Calculated properties

Within LDA+SOC, VWB2 (space group Amm2) is found to have a mean density of states in a window of roughly ±0.2 eV centred on EF of 0.452 states/eV per atom and a ⟨vF⟩ of 4.522 10⁵ m/s.